TaWNbC3 [P3m1]; PBEsol+DMFT; maximum long-time d-shell magnetic moment in the paramagnetic phase: 0.000 μB; largest instantaneous d-shell magnetic moment: 1.655 μB; ratio of the quasiparticle effective mass to the band mass: 1.022
Pt4NiHg [P4/mmm]; PBEsol+DMFT; maximum long-time d-shell magnetic moment in the paramagnetic phase: 0.382 μB; largest instantaneous d-shell magnetic moment: 1.064 μB; ratio of the quasiparticle effective mass to the band mass: 1.341
VZr₅C₆ [#12]; PBEsol+DMFT; maximum long-time d-shell magnetic moment in the paramagnetic phase: 0.161 μB; largest instantaneous d-shell magnetic moment: 1.734 μB; ratio of the quasiparticle effective mass to the band mass: 1.080
IrPd₂ [#139]; PBEsol+DMFT; maximum long-time d-shell magnetic moment in the paramagnetic phase: 0.063 μB; largest instantaneous d-shell magnetic moment: 0.768 μB; ratio of the quasiparticle effective mass to the band mass: 1.057
Fe₇Si [#139]; PBEsol+DMFT; maximum long-time d-shell magnetic moment in the paramagnetic phase: 2.200 μB; largest instantaneous d-shell magnetic moment: 2.518 μB
Ti₂FeAuCo₂Al₂ [#115], (001) biaxial strain, ε = -0.75%; PBEsol+DMFT; maximum long-time d-shell magnetic moment in the paramagnetic phase: 0.657 μB; largest instantaneous d-shell magnetic moment: 1.673 μB; ratio of the quasiparticle effective mass to the band mass: 1.768
NiPd₂CuSn₄ [#12]; PBEsol+DMFT; maximum long-time d-shell magnetic moment in the paramagnetic phase: 0.065 μB; largest instantaneous d-shell magnetic moment: 0.956 μB; ratio of the quasiparticle effective mass to the band mass: 1.075
FeCoNi₂ [#139], (001) biaxial strain, ε = -1.2%; PBEsol+DMFT; maximum long-time d-shell magnetic moment in the paramagnetic phase: 2.273 μB; largest instantaneous d-shell magnetic moment: 2.603 μB
AgFe₂SbTe₄ [#39]; PBEsol+DMFT (remark: not the ground state); maximum long-time d-shell magnetic moment in the paramagnetic phase: 2.836 μB; largest instantaneous d-shell magnetic moment: 2.934 μB
MgV3N [Pm-3m]; PBEsol+DMFT; maximum long-time d-shell magnetic moment in the paramagnetic phase: 0.609 μB; largest instantaneous d-shell magnetic moment: 2.025 μB; ratio of the quasiparticle effective mass to the band mass: 1.621
VW3O8 [Imm2]; PBEsol+DMFT; maximum long-time d-shell magnetic moment in the paramagnetic phase: 0.501 μB; largest instantaneous d-shell magnetic moment: 1.666 μB; ratio of the quasiparticle effective mass to the band mass: 1.298
ScZr₂NbC₄ [#10]; PBEsol+DMFT; maximum long-time d-shell magnetic moment in the paramagnetic phase: 0.000 μB; largest instantaneous d-shell magnetic moment: 1.633 μB; ratio of the quasiparticle effective mass to the band mass: 1.009
CuAsSe₄ [#12]; PBEsol+DMFT; maximum long-time d-shell magnetic moment in the paramagnetic phase: 0.012 μB; largest instantaneous d-shell magnetic moment: 0.473 μB; ratio of the quasiparticle effective mass to the band mass: 1.004
Fe₂Si [#164], +1.6% [0001] uniaxial strain; PBEsol+DMFT; maximum long-time d-shell magnetic moment in the paramagnetic phase: 2.310 μB; largest instantaneous d-shell magnetic moment: 2.579 μB
CrCo₃ [#221]; PBEsol+DMFT; maximum long-time d-shell magnetic moment in the paramagnetic phase: 0.566 μB; largest instantaneous d-shell magnetic moment: 2.109 μB; ratio of the quasiparticle effective mass to the band mass: 1.575
Ni₃GeSe₄ [#38]; PBEsol+DMFT; maximum long-time d-shell magnetic moment in the paramagnetic phase: 0.325 μB; largest instantaneous d-shell magnetic moment: 1.070 μB; ratio of the quasiparticle effective mass to the band mass: 1.911
Nb, -3% [001] uniaxial strain; PBEsol+DMFT; maximum long-time d-shell magnetic moment in the paramagnetic phase: 0.125 μB; largest instantaneous d-shell magnetic moment: 1.742 μB; ratio of the quasiparticle effective mass to the band mass: 1.123
MnTaMoIr [#131]; PBEsol+DMFT; maximum long-time d-shell magnetic moment in the paramagnetic phase: 3.050 μB; largest instantaneous d-shell magnetic moment: 3.343 μB
Ni9AuSn2 [P4/mmm], on the lattice of Ni9InSn2; PBEsol+DMFT; maximum long-time d-shell magnetic moment in the paramagnetic phase: 0.299 μB; largest instantaneous d-shell magnetic moment: 1.022 μB; ratio of the quasiparticle effective mass to the band mass: 1.854
Pd₆CoAl₂ [#69], (001) biaxial strain, ε = -2%; PBEsol+DMFT; maximum long-time d-shell magnetic moment in the paramagnetic phase: 1.862 μB; largest instantaneous d-shell magnetic moment: 1.968 μB
FeCo₅Li₂ [#139], -2.4% [100] uniaxial strain; PBEsol+DMFT; maximum long-time d-shell magnetic moment in the paramagnetic phase: 1.929 μB; largest instantaneous d-shell magnetic moment: 2.405 μB
CaTi₂O₄ [#63]; PBEsol+DMFT; maximum long-time d-shell magnetic moment in the paramagnetic phase: 0.218 μB; largest instantaneous d-shell magnetic moment: 1.335 μB; ratio of the quasiparticle effective mass to the band mass: 1.443
TiNb₂Mo₃ [#65], (010) biaxial strain, ε = +1.5%; PBEsol+DMFT; maximum long-time d-shell magnetic moment in the paramagnetic phase: 0.128 μB; largest instantaneous d-shell magnetic moment: 1.771 μB; ratio of the quasiparticle effective mass to the band mass: 1.125
CoPt₃ [#129]; PBEsol+DMFT; maximum long-time d-shell magnetic moment in the paramagnetic phase: 1.300 μB; largest instantaneous d-shell magnetic moment: 1.799 μB; ratio of the quasiparticle effective mass to the band mass: 2.443